Computed values

compound & symmetry & theory & result \\
\hline
orthorhombic RhPdPt$_4$ & Fddd & r2SCAN & mean atomic volume 15 Å3/atom \\
monoclinic ZrTi$_4$Ru & C2/m & r2SCAN & C46 -0.2 GPa \\
orthorhombic LaPd$_2$P & Cmcm & r2SCAN & occupation n_5d per La atom 2.0; normalized first moment of the occupied La 5d projected density of states about E$_F$ -2.79 eV; occupation n_4f per La atom 0.2; normalized first moment of the occupied La 4f projected density of states about E$_F$ -2.19 eV; occupation n_4d per Pd atom 9.2; normalized first moment of the occupied Pd 4d projected density of states about E$_F$ -3.45 eV \\
α-VTeO$_4$ & P2$_1$/c & r2SCAN+U+rVV10 & C11 38.7 GPa; C12 29.1 GPa; C13 49.4 GPa; C22 112 GPa; C23 4.7 GPa; C33 185 GPa \\